rSCAN predicts that YScB4 (Pmmm) (remark: doubtful: it includes the strain energy of another functional's geometry) has a formation energy referenced to the P6/mmm phases of YB2 and ScB2 of 28.75 meV atom⁻¹.